DFT results

When Sr4Pt2Ga3 intermetallic (C2/m, #12) is calculated with r2SCAN, the elastic constant (C46) is -5.9 GPa.